LAK on r2SCAN geometries gives a Zn atom (bonded to 4 O; 3.98 Å from the defect) at an O vacancy (charge 0; the missing O was bonded to 1 In, 1 Ga and 1 Zn; nearest metals In at 1.6 Å, Ga at 1.7 Å, Zn at 1.8 Å, In at 3.7 Å and Zn at 4.0 Å) in a-InGaZnO4 (low density, 4.75 g/cc) (remark: such values missed their lab check; a learned potential made the glass) a nuclear quadrupole coupling constant C_Q of ⁶⁷Zn of 15.7 MHz.
HISS gives a Si dangling bond (backed by one Ge, one O and one Si) near the interface of HfO2/SiO2 on Si0.75Ge0.25(001) strained to Si (0.6 Å into the Si0.75Ge0.25 from interface 1, the upper (001) face of Si0.75Ge0.25 against SiO2, total charge 0, reaction: Si-H + HF → Si-F + H2) (remark: one path at one site in one model; more than one step, with one saddle converged; not checked against measurements) an activation energy of the forward reaction of 0.85 eV and a reverse activation energy of 2.44 eV.
vdW-DF2 gives TiN(111) with 1 ML NH on the next N sites and adsorbed BF3 (associative (non-dissociative) adsorption at 1.08 nm⁻²) (remark: an idealized termination) a closest bonding distance of adsorbate B to surface N of 1.62 angstrom.
RPBE on rescaled PBEsol geometries gives Co in P63/mmc (remark: not checked against measurements) a bulk ballistic conductance per unit area along [2-1-10] at 300 K of 1.07 ×10¹⁵ S/m².
scalar-relativistic PBE0 predicts that a single gas-phase pair of neutral Na and Cu atoms (lowest electronic state found, relative to the separated-atom limit) (remark: not checked against measurements) has a pair potential V(r) at r = 1.6 Å of 2.674 eV, a pair potential V(r) at r = 1.8 Å of 0.476 eV, a pair potential V(r) at r = 2 Å of -0.632 eV and a pair potential V(r) at r = 2.2 Å of -1.176 eV.
r2SCAN ΔSCF on r2SCAN+rVV10 geometries gives a surface Si atom (bonded to 3 N, and to C of the adsorbate; 0.9 Å below the adsorbate-free surface's top heavy atom) beside reacted C2H4 (inserted into a surface Si-N bond) on Si3N4 (amorphous, 4.3 NH2 + 4.3 NH per nm²) (at a coverage of 0.86/nm²) (remark: its lab check passed, but had no case like this; one small patch, and a learned potential made the glass; the surface is metastable, as it has a lower form; other products may be lower) a Si 2p3/2 BE (vs. E_vac of the adsorbate-free surface, one-point calibration to experiment) of 105.28 eV, a ΔBE(Si 2p3/2) vs. the substrate peak of 0.05 eV, an initial-state term of ΔEB(Si 2p3/2) relative to the substrate line of -0.19 eV and a final-state relaxation term in BE(Si 2p3/2) − BE(substrate Si 2p3/2) of 0.24 eV.
r2SCAN+rVV10 predicts that NF3 precursor or reactant on an unpassivated β-Ga2O3(010) surface (associative (non-dissociative) adsorption at 0.73 nm⁻²) (remark: the surface is metastable, as it has a lower form; at best metastable, as a reacted form is lower in r2SCAN+rVV10) has a closest bonding distance of adsorbate N to surface Ga of 2.44 angstrom and a largest adsorption-induced change in F-N bond length of -0.038 angstrom.
LDA gives layered hexagonal AlN doped with 33.3 cat% In, held flat (lattice-matched in plane to wurtzite (0001), biaxially strained by +3%, one SQS supercell (Al32In16N48)) (remark: not checked against measurements) a total energy difference with respect to the wurtzite-phase film of 317.9 meV per formula unit.
rev-vdW-DF2 gives H2O2 adsorbed on the clean Ir(111) surface (associative (non-dissociative) adsorption at 0.98 nm⁻²) (remark: the same calculation in r2SCAN+rVV10 missed its lab check; at best metastable, as a reacted form is lower in r2SCAN+rVV10) a ΔE_ads (negative means binding) of -0.63 eV.
HSE06 ΔSCF predicts that an O atom (bonded to 2 Si at 1.61 to 1.63 Å with an angle of 144°; 5.6 Å into the amorphous SiO2 from the interface) in a stack of SiO2 with an underlying Si3N4 layer (remark: atoms' shifts narrowly missed their lab check; one small model of the interface) has a core-level shift (CLS) of O 1s from its mean binding energy at interior sites of the amorphous SiO2 of -0.02 eV.
HSE06 ΔSCF on r2SCAN+rVV10 geometries predicts that an O atom (in C5H8O2; bonded to C, and to Si of the surface) of reacted acetylacetone (enol) (turned into C6H11O2 (with CH3 from the slab, on Si)) on amorphous SiO2 with 4.1 Si-CH3 per nm² (coverage 0.69 per nm²) (remark: not checked against measurements; one small patch, and a learned potential made the glass; other products may be lower) has a shift in oxygen 1s binding energy from that of oxygen bonded to carbon in acetylacetone vapor of 0.35 eV.
optB88-vdW//r2SCAN+rVV10 predicts that the reaction B2H6 → B2H5* + H* on pristine Ge(100) with tilted dimers in a p(2×2) arrangement (supercell area of 1.28 nm²) (remark: r2SCAN+rVV10 missed its lab check on barriers; a lower path may exist; other bonds change too) has an Ea from the adsorbed state of 0.70 eV and an apparent activation energy relative to the separated reactants of 0.32 eV.
r2SCAN+rVV10 gives ZrO2 (polar orthorhombic Pca2₁) doped with Ca on 3.12% of the cation sublattice and charge-balanced by vacancies on 1.56% of O sites (0% biaxial strain relative to the polar phase's (001) plane, lowest-energy orientation for this phase, one Zr31CaO63 SQS cell) an effective CN of Ca of 6.0, an average bond length of Ca of 2.300 angstrom, an effective CN of Zr of 6.7, an average bond length of Zr of 2.143 angstrom, an effective CN of O of 3.4 and an average bond length of O of 2.144 angstrom.
ωB97M-V//r2SCAN+rVV10 predicts that EtOH adsorbed on fluorinated rutile TiO2(110), with 5.2 terminal F and 5.2 bridging F per nm² (coverage 0.87 per nm², intact) (remark: not checked against measurements; depends on the slab's thickness; the surface is metastable, as it has a lower form) has a ΔE_ads (negative means binding) of -0.60 eV.
r2SCAN-D4/SMD//B3LYP-D4 predicts that the aqueous cleavage of the Si-O bond of Si(CH2NH2)(OH)2-OSiH3 (a cluster model of a low-k film or a silane's monolayer) by water (helped by H3PO4) (3 additional explicit H₂O, etchant at 1 mol L⁻¹, associative reaction path) (remark: this method missed its lab check; the change with temperature is unreliable) has a base-10 logarithm of the per-bond Eyring rate in s⁻¹ at 80 °C and an etchant concentration of 1 mol L⁻¹ of 5.4 and a base-10 logarithm of the per-bond Eyring rate in s⁻¹ at 160 °C and an etchant concentration of 1 mol L⁻¹ of 6.8.
transition-state theory on optB88-vdW//r2SCAN+rVV10 predicts that the reaction OH* + HCOOH → O2CH* + H2O on amorphous HfO2 surface with an OH density of 6.7 nm⁻² (A = 1.19 nm², P = 10 Pa) (remark: r2SCAN+rVV10 missed its lab check on sticking probabilities; an upper limit; no saddle was found; one patch of a glass that a learned potential made) has a log10 of the reactive sticking coefficient at 250 °C of 0.0.
ωB97M-V/SMD//B3LYP-D4 gives the aqueous cleavage of the Si-N bond of Si(NH2)3-NHSiH3 (a cluster model of silicon nitride) by HF2⁻ with NH4⁺ (3 further explicit waters, etchant at 1 mol/L, its parts already together, associative path) (remark: this method missed its lab check) a Gibbs free energy of the reactant complex relative to the separated reactants at 25 °C of 11.3 kJ/mol, a first transition-state free energy referenced to the reactants at infinite separation (silicon–fluorine bond formation, 25 °C) of 16.3 kJ/mol, a G_rel of the 1st intermediate (adduct, T = 25 °C, referenced to separated reactants) of -34.2 kJ/mol, a ΔG(separated reactants → adduct Int2) at 25 °C of -8.4 kJ/mol, a free energy of the third activated complex (H transfer) relative to the sum of the individual reactant free energies at 25 °C of 7.8 kJ/mol and a G(INT3, adduct) − G(separated reactants) at 25 °C of 6.0 kJ/mol.
PBEsol ΔSCF on HSE06 geometries predicts that a Hf atom (bonded to 4 O at 1.96 to 2.18 Å and 2 N at 2.29 to 2.53 Å; 1.0 Å into the amorphous HfO2 from the interface at the N face (000-1) of GaN) in a stack of HfO2 on GaN(0001) (remark: atoms' shifts narrowly missed their lab check; one small model of the interface; the frozen core made Hf's shifts 21% too large in test molecules) has a core-level shift (CLS) of Hf 4f from its mean binding energy at interior sites of the amorphous HfO2 of 0.13 eV, an initial-state contribution to the Hf 4f core-level shift relative to the mean line inside the amorphous HfO2 of 0.26 eV and an electronic relaxation contribution to the Hf 4f BE shift from the average over interior hafnium atoms of the amorphous HfO2 of -0.13 eV.
ωB97M-V//r2SCAN+rVV10 predicts that Co(CO)3(NO)(ads) on freestanding ML-MoS2 (associative (non-dissociative) adsorption at 0.72 nm⁻²) (remark: not checked against measurements) has a ΔE_ads (negative means binding) of -0.46 eV.
ωB97M-V//ωB97X-D3(BJ) predicts that the gas-phase dissociation Hf(NMe2)3(NEtMe) → Hf(NMe2)3 + NEtMe (remark: not checked against measurements) has a bond dissociation energy at 0 K of 4.17 eV.
rev-vdW-DF2//r2SCAN+rVV10 predicts that CF2 adsorption on clean Ia-3 Y2O3(111) (associative (non-dissociative) adsorption at 0.52 nm⁻²) (remark: not checked against measurements; at best metastable, as a reacted form is lower in r2SCAN+rVV10) has a ΔE_ads (negative means binding) of -2.08 eV.
B3LYP-D4/C-PCM with no outer waters gives [Ni(C4H4O6)(H2O)5](aq) (octahedral, triplet, ligand bound by 1 carboxyl O, protonated at alcohol O ×2; ligand, in any protonation state: L-tartrate) an O–H distance for the bond involving the most positive hydrogen atom of 0.971 angstrom, a zero-point energy correction of 568.7 kJ/mol and a number of atoms coordinated to Ni of 6.
rev-vdW-DF2//r2SCAN+rVV10 gives the reaction O(surface) + 2 HF(g) → 2 F(surface) + H2O(g) on surface obtained from clean α-Al2O3(0001) by exchanging 7.3 O/nm² for 2 F apiece (cell area 1.37 nm²) (remark: not checked against measurements; a rebuilt layer, which a real surface needn't reach) a mean energy change of the reaction on going from zero to this coverage of -2.15 eV and a mean reaction energy between 5.1 nm⁻² and this coverage of -1.49 eV.
r2SCAN gives an In atom (bonded to 5 O; 3.65 Å from the defect) at an O vacancy (charge +2; the missing O was bonded to 3 In; nearest metals In at 2.1 Å, In at 2.1 Å, In at 2.3 Å, In at 3.5 Å and In at 3.6 Å) in amorphous In2O3 (remark: such values missed their lab check, which had only other elements; a learned potential made the glass; includes a lasting rearrangement of the glass) a ¹¹⁵In NMR quadrupolar coupling parameter C_Q of -264 MHz and a quadrupolar asymmetry parameter ηQ of 0.21.
transition-state theory on r2SCAN+rVV10 predicts that the reaction [C4H10N]* + HfCp(NMe2)3 → NMe2* + [C4H10N]Hf(C5H5)(NMe2)2 (HfCp(NMe2)3 = (cyclopentadienyl)tris(dimethylamido)hafnium) at a full inhibitor layer of butylamine (bound by BuNH2 → C4H10N* + ½ H2; 6.1 per nm²), less one molecule per cell, on bare W(110) (1.48 nm² cell, gas at 10 Pa) (remark: not checked against measurements; from a constrained structure, not a true saddle; the final products' energy is unknown; with estimated vibrations) has a log10 of the net turnover frequency in s⁻¹ at 150 °C, neglecting competing reactions of -90.3, a log10 of the net turnover frequency in s⁻¹ at 250 °C, neglecting competing reactions of -74.4 and a log10 of the net turnover frequency in s⁻¹ at 350 °C, neglecting competing reactions of -63.6.
optB88-vdW//r2SCAN+rVV10 predicts that HfCl4 adsorbed on a full inhibitor layer of butylphosphonic acid (bound by BuPO3H2 + OH* → PC4H10O3* + H2O; 4.7 per nm²) on amorphous Ta2O5 surface with an OH density of 4.7 nm⁻² (supercell area of 1.27 nm²) (remark: not checked against measurements; one patch of a glass that a learned potential made; the slab has a lower form) has an energy of molecular adsorption, with negative values meaning bound of -0.66 eV.
ωB97M-V//ωB97X-D3(BJ) gives the gas-phase dissociative ionization e⁻ + SnMe2Br2 → SnMe2Br + Br⁺ + 2 e⁻ (remark: not checked against measurements) a 0 K thermochemical threshold energy of 15.12 eV.
HSE06 on r2SCAN geometries predicts that an O atom (bonded to 1 In and 3 Zn; 3.58 Å from the defect) at interstitial H (charge -1; as a hydroxyl; nearest metals Ga at 2.4 Å, Zn at 2.5 Å, Zn at 2.5 Å, In at 2.5 Å and Zn at 2.6 Å) in amorphous mixed oxide of indium, gallium and zinc in the atomic proportions 2:1:3 (remark: such values missed their lab check; a learned potential made the glass; it may ionize in a larger cell; metals trap two of the electrons, and in HSE06 such forms are almost never as stable as charge +1; includes a lasting rearrangement of the glass) has a NQCC C_Q for ¹⁷O of -2.53 MHz.
r2SCAN gives a Zn atom (bonded to 4 O; 3.56 Å from the defect) at interstitial H (charge +1; as a hydroxyl; nearest metals Ga at 2.4 Å, Zn at 2.5 Å, Zn at 2.6 Å, Zn at 3.1 Å and Ga at 3.2 Å) in amorphous mixed oxide of indium, gallium and zinc in the atomic proportions 5:1:3 (remark: such values missed their lab check; a learned potential made the glass; includes a lasting rearrangement of the glass) a nuclear quadrupole coupling constant C_Q of ⁶⁷Zn of 42.5 MHz and a quadrupolar asymmetry parameter ηQ of 0.65.
transition-state theory on r2SCAN+rVV10 gives the reaction [C5H14NSi]* + TaCl5 → Cl* + [C5H14NSi]TaCl4* at a full inhibitor layer of (dimethylamino)trimethylsilane (bound by SiMe3(NMe2) → SiC5H14N* + ½ H2; 2.0 per nm²) on bare Mo(110) (1.54 nm² cell, gas at 10 Pa) (remark: not checked against measurements; an upper limit; with estimated vibrations) a log10 of the net turnover frequency in s⁻¹ at 250 °C, neglecting competing reactions of 4.1, a log10 of the net turnover frequency in s⁻¹ at 400 °C, neglecting competing reactions of 4.0 and a log10 of the net turnover frequency in s⁻¹ at 550 °C, neglecting competing reactions of 3.8.
r2SCAN-D4//ωB97X-D3(BJ) gives the gas-phase dissociative electron attachment e⁻ + IrCp(PF3) → Ir(PF3) + Cp⁻ (remark: not checked against measurements; a ground state's spin is unsure) a 0 K thermochemical threshold energy of 1.60 eV.
B2GP-PLYP-D3(BJ)//ωB97X-D3(BJ) gives gaseous In(OMe)3 (name: trimethoxoindium) (remark: not checked against measurements) an ionization energy without geometry relaxation of 10.02 eV, an adiabatic IE of 8.99 eV, an E(neutral) − E(anion) with both at the neutral equilibrium geometry of 0.32 eV, an electron affinity E(optimized neutral) − E(optimized anion) of 1.47 eV and a first VDE of the corresponding monoanion of 2.60 eV.